Simulation summary

Within optB88-vdW//rev-vdW-DF2, the reaction SiH3OC(CH3)(CHC(CH3)(O))* → acac* + SiH3* on Sc/Si-terminated ScSi(010) (axes c < a < b) (acac: acetylacetonate) (remark: the same calculation in rev-vdW-DF2 missed its lab check; the program warned about an electronic state; it probably has a faster way to split) is found to have an E_TS − E(gas-phase reactant) of -3.41 eV.

N₂H₄* dissociation into NH₂NH* + H* on the Ru(0001) surface at an acac coverage of 2.5 nm⁻² (1.59 nm² cell, acac: acetylacetonate) was studied in rev-vdW-DF2 (remark: this method missed its lab check on clean surfaces' barriers; the barrier may be too high, as the path starts above the reactants' lowest state; any barrier to entering the layer is left out), where its E_TS − E(gas-phase reactant) equals -1.07 eV.

Within rev-vdW-DF2, the reaction Ru(chd)(CO)3* → Ru(chd)(CO)2* + CO* on Al-terminated RuAl(100) (chd: 1,3-cyclohexadiene) (remark: this method missed its lab check; DFT didn't follow the whole path) is found to have an E_TS − E(gas-phase reactant) of -0.92 eV.

Within r2SCAN+rVV10//rev-vdW-DF2, the reaction Rh(cod)(Cp)* → Rh(cyclo[CH2CH2CHCHCH2CHCHCH])(Cp)* + H* on Rh(111) precovered with 7.6 O per nm² (1.57 nm² cell, cod: 1,5-cyclooctadiene) (remark: the same calculation in rev-vdW-DF2 missed its lab check on clean surfaces' barriers; the layer rearranges into a higher form than its reference, and a lower one may exist; the search may have missed a lower arrangement of the layer; any barrier to entering the layer is left out; the slab's lower magnetic state isn't used) is found to have an E_TS − E(gas-phase reactant) of -0.75 eV.

the loss of one H atom from adsorbed H₂O to the Mo(110) surface, leaving OH* and H*, at an oxygen precoverage of 10.7 atoms per nm² (simulation cell of 1.12 nm² in the surface plane) was studied in RPBE//rev-vdW-DF2 (remark: the layer has a lower arrangement that the search missed; counts from the reactant's rearranged layer; any barrier to entering the layer is left out), where its E_TS − E(gas-phase reactant) equals 0.67 eV.

Within RPBE//rev-vdW-DF2, cleavage of chlorine from surface-bound SiCl₃CH₃, with SiCl₂CH₃ and Cl both staying adsorbed, on Mo₃Si(110) terminated by silicon is found to have an E_TS − E(gas-phase reactant) of 1.03 eV.

dissociation of adsorbed SiClF₃ into SiF₃* and Cl* on Si-terminated t-WSi₂(112) (tetragonal) was studied in RPBE//rev-vdW-DF2, where its E_TS − E(gas-phase reactant) equals 0.82 eV.

Within rev-vdW-DF2, the reaction SiI2* → SiI* + I* on Si-terminated tetragonal MoSi2(112) (remark: this method missed its lab check) is found to have an E_TS − E(gas-phase reactant) of -2.36 eV.

Within RPBE//rev-vdW-DF2, the reaction Ti(N(CH3)2)4* → Ti(CH3NCH2)(N(CH3)2)3* + H* on Si-terminated C49-TiSi2(021) (axes a < c < b) is found to have an E_TS − E(gas-phase reactant) of 1.88 eV.

the reaction Ni(iPr-amd)2* → Ni(CH3CH(CH3)NC(CH2)NCH(CH3)CH3)(iPr-amd)* + H* on Ni/Si-terminated NiSi(111) precovered with 2.6 H per nm² (1.54 nm² cell, iPr-amd: N,N'-diisopropylacetamidinate) was studied in optB88-vdW//rev-vdW-DF2 (remark: the same calculation in rev-vdW-DF2 missed its lab check on clean surfaces' barriers; the layer rearranges into a higher form than its reference, and a lower one may exist), where its E_TS − E(gas-phase reactant) equals -2.05 eV.

the reaction HF* → F* + H* on Al-terminated θ-CuAl2(001) precovered with 10.9 F per nm² (simulation cell of 1.46 nm² in the surface plane) was studied in optB88-vdW//rev-vdW-DF2 (remark: the same calculation in rev-vdW-DF2 missed its lab check on clean surfaces' barriers; the layer has a lower arrangement that the search missed; the barrier may be too high, as the path starts above the reactants' lowest state; the surface itself rearranges; counts from the reactant's rearranged layer; the top may be too high, as its layer is in a higher form than the reactant's; the search may have missed a lower arrangement of the layer; may include a further rebuilding of the surface; any barrier to entering the layer is left out; the saddle is mainly another motion than the bond's breaking), where its E_TS − E(gas-phase reactant) equals 0.02 eV.

dissociation of adsorbed SiH₂Cl₂ into adsorbed SiHCl₂ and an adsorbed H atom on Si-terminated MnP-type RhSi(011) (axes b < a < c) was studied in RPBE//rev-vdW-DF2, where its E_TS − E(gas-phase reactant) equals 0.26 eV.

the reaction Si3H8* → SiH3SiHSiH3* + H* on Si-terminated CoSi2(111) precovered with 6.3 CH2CHCH2 per nm² (simulation cell of 1.12 nm² in the surface plane) was studied in RPBE//rev-vdW-DF2 (remark: the surface itself rearranges; the search may have missed a lower arrangement of the layer; the barrier may be too low, as DFT didn't follow the whole path), where its E_TS − E(gas-phase reactant) equals 3.08 eV.

the reaction Si3H8* → SiH3SiH2SiH2* + H* on Ni-terminated δ-Ni2Si(100) (axes b < a < c) was studied in RPBE//rev-vdW-DF2 (remark: the barrier may be too low, as DFT didn't follow the whole path; it probably has a faster way to split), where its E_TS − E(gas-phase reactant) equals -2.19 eV.

Within RPBE//rev-vdW-DF2, the surface reaction SiCl₄* → SiCl₃* + Cl* on the Si-terminated IrSi(011) surface (axes b < a < c) is found to have an E_TS − E(gas-phase reactant) of 1.38 eV.

Within optB88-vdW//rev-vdW-DF2, Co(CO)₄* dissociation into Co(CO)₃* and CO* on Co(0001) (remark: the same calculation in rev-vdW-DF2 missed its lab check; it probably has a faster way to split; further bonds break past the saddle) is found to have an E_TS − E(gas-phase reactant) of -3.16 eV.

the reaction AlFI2* → AlI2* + F* on Al/Ni-terminated NiAl(110) was studied in RPBE//rev-vdW-DF2, where its E_TS − E(gas-phase reactant) equals -0.39 eV.

Within optB88-vdW//rev-vdW-DF2, the reaction CH3CH2OH* → CH3CH2O* + H* on Ir(111) precovered with 11.6 F per nm² (1.03 nm² cell) (remark: the same calculation in rev-vdW-DF2 missed its lab check on clean surfaces' barriers; any barrier to entering the layer is left out) is found to have an E_TS − E(gas-phase reactant) of -0.61 eV.

Within RPBE//rev-vdW-DF2, the reaction Al(C2H5)2(acac)* → Al(C2H5)(acac)* + C2H5* on Al/Sc-terminated Al3Sc(111) (acac: acetylacetonate) is found to have an E_TS − E(gas-phase reactant) of 1.96 eV.

Within RPBE//rev-vdW-DF2, the elementary step Al(CH₃CH(CH₂)CH₃)2(Me-amd)* → Al(CH₃CH(CH₂)CH₃)(Me-amd)* + CH₃CH(CH₂)CH₃* over RhAl(110) with mixed Al/Rh termination (Me-amd: N,N'-dimethylacetamidinate) is found to have an E_TS − E(gas-phase reactant) of 0.98 eV.

BHCl₂(a) → BCl₂(a) + H(a) on the Cu(111) facet was studied in RPBE//rev-vdW-DF2, where its E_TS − E(gas-phase reactant) equals 0.80 eV.

Within RPBE//rev-vdW-DF2, the reaction CH3CH(CH3)CH3* → CH3CH(CH2)CH3* + H* on Al-terminated Al3Ti(110) is found to have an E_TS − E(gas-phase reactant) of 2.04 eV.